Calculated properties

r2SCAN + Landauer transport predicts that the Σ97 (978)[11-2] symmetric tilt grain boundary in bcc W (remark: this method missed its lab check; may not be converged) has a resistance–area product (RA) of 1.43 fΩ m², an average probability of electron reflection of 54.7 % and a Landauer G/A of 0.3823 ×10¹⁵ S/m². LAK + Landauer transport gives the Σ21 (111) twist grain boundary in fcc Cu (remark: the same calculation in r2SCAN missed its lab check) a resistance–area product (RA) of 0.102 fΩ m², an average probability of electron reflection of 10.2 % and a Landauer G/A of 1.001 ×10¹⁵ S/m². LAK + Landauer transport gives the Σ49 (9-14)[11-2] symmetric tilt grain boundary in fcc Al (remark: the same calculation in r2SCAN missed its lab check) a resistance–area product (RA) of 0.385 fΩ m², an average probability of electron reflection of 34.9 % and a Landauer G/A of 0.9068 ×10¹⁵ S/m². LAK + Landauer transport predicts that the Σ11 (77-1)/(-5-57)[1-10] asymmetric tilt grain boundary in fcc Rh (remark: the same calculation in r2SCAN missed its lab check) has a resistance–area product (RA) of 0.358 fΩ m², a mean electron reflection probability for incidence from the (77-1) grain of 46.1 %, a mean electron reflection probability for incidence from the (-5-57) grain of 44.2 % and a Landauer G/A of 1.262 ×10¹⁵ S/m². PBEsol + Landauer transport gives the 65° asymmetrical (-1 1 -8)//(7 1 2) boundary in C11b-structured MoSi2 (remark: the same calculation in r2SCAN missed its lab check on pure metals' clean boundaries; a form of nearly equal energy has another resistance; sensitive to the cell, as the crystal has few channels) a resistance–area product (RA) of 32.3 fΩ m², a mean electron reflection probability for incidence from the (-1 1 -8) grain of 83.6 %, a mean electron reflection probability for incidence from the (7 1 2) grain of 79.6 % and a Landauer G/A of 0.02523 ×10¹⁵ S/m². PBEsol + spin-orbit coupling + Landauer transport predicts that the Σ7 (321)[-111] symmetric tilt grain boundary in CsCl-type IrAl (remark: the same calculation in r2SCAN missed its lab check on pure metals' clean boundaries; may not be converged) has a resistance–area product (RA) of 7.39 fΩ m², an average probability of electron reflection of 69.9 % and a Landauer G/A of 0.09452 ×10¹⁵ S/m². r2SCAN + Landauer transport gives the hcp Ru(0001) / 11 atomic planes of Ta-terminated WC-type TaN(0001) / hcp Ru(0001) junction (listed from the bottom up, matched at 16:13:16 surface cells, strained by up to 1.4%, each crystal's close-packed rows turned from the last one's by 14° then 14°) (remark: this method missed its lab check on sharp joins of pure metals; an idealized interface; tunneling, so only an order of magnitude) a resistance–area product (RA) of 72.2 fΩ m², an average probability of electron reflection of 99.2 % and a Landauer G/A of 0.01373 ×10¹⁵ S/m². PBEsol + Landauer transport gives the Σ15 (5-12)[11-2] symmetric tilt grain boundary in bcc Nb (remark: the same calculation in r2SCAN missed its lab check) a resistance–area product (RA) of 0.573 fΩ m², an average probability of electron reflection of 52.4 % and a Landauer G/A of 0.9156 ×10¹⁵ S/m². LAK + Landauer transport gives the bcc Mo(110)/Si/bcc Mo(110) junction with 7.1 Si atoms per nm² (listed from the bottom up, close-packed rows parallel) (remark: the same calculation in r2SCAN missed its lab check on sharp joins of pure metals; an idealized interface; a lower structure may exist) a resistance–area product (RA) of 1.30 fΩ m², an average probability of electron reflection of 59.1 % and a Landauer G/A of 0.4563 ×10¹⁵ S/m². PBEsol + Landauer transport predicts that the Σ5 (310)[001] symmetric tilt grain boundary in CsCl-type RhAl (remark: the same calculation in r2SCAN missed its lab check on pure metals' clean boundaries) has a resistance–area product (RA) of 1.97 fΩ m², an average probability of electron reflection of 47.7 % and a Landauer G/A of 0.2419 ×10¹⁵ S/m². r2SCAN + Landauer transport predicts that the Σ41 (443)[1-10] symmetric tilt grain boundary in bcc Ta (remark: this method missed its lab check; may not be converged) has a resistance–area product (RA) of 0.673 fΩ m², an average probability of electron reflection of 53.5 % and a Landauer G/A of 0.7959 ×10¹⁵ S/m². PBEsol + Landauer transport predicts that the CSL Σ=3 asymmetric tilt boundary in fcc Ag, with (22-1) of one grain facing (001) of the other and a common [1-10] tilt axis (remark: the same calculation in r2SCAN missed its lab check) has a resistance–area product (RA) of 0.134 fΩ m², a mean electron reflection probability for incidence from the (22-1) grain of 11.7 %, a mean electron reflection probability for incidence from the (001) grain of 9.10 % and a Landauer G/A of 0.7747 ×10¹⁵ S/m². PBEsol + Landauer transport predicts that Al substituting for Cu at the asymmetric 37° grain boundary (-4 -3 5)/(-1 0 1) in θ-CuAl2 (lowest arrangement found, 3.47 antisite atoms per nm²) (remark: the same calculation in r2SCAN missed its lab check on pure metals' clean boundaries) has a resistance–area product (RA) of 0.534 fΩ m², an average probability of electron reflection of 35.1 % and a Landauer G/A of 0.6561 ×10¹⁵ S/m². PBEsol + spin-orbit coupling + Landauer transport predicts that the Σ7 (21-30)[0001] symmetric tilt grain boundary in hcp Os (remark: the same calculation in r2SCAN missed its lab check) has a resistance–area product (RA) of 1.55 fΩ m², an average probability of electron reflection of 63.2 % and a Landauer G/A of 0.4068 ×10¹⁵ S/m². PBEsol + Landauer transport gives the bcc Mo(110) / 1 atomic plane of hcp Ru(0001) / bcc Mo(110) junction (listed from the bottom up, matched at 14:15:14 surface cells, strained by up to 1.8%, each crystal's close-packed rows turned from the last one's by 11° then 11°) (remark: the same calculation in r2SCAN missed its lab check on sharp joins of pure metals; an idealized interface; a layer is distorted or partly rebuilt) a resistance–area product (RA) of 0.730 fΩ m², an average probability of electron reflection of 46.9 % and a Landauer G/A of 0.6430 ×10¹⁵ S/m². r2SCAN + Landauer transport gives the Σ83 (735)[11-2] symmetric tilt grain boundary in rock-salt TaC (remark: this method missed its lab check on pure metals' clean boundaries; may not be converged) a resistance–area product (RA) of 1.42 fΩ m², an average probability of electron reflection of 61.3 % and a Landauer G/A of 0.4316 ×10¹⁵ S/m².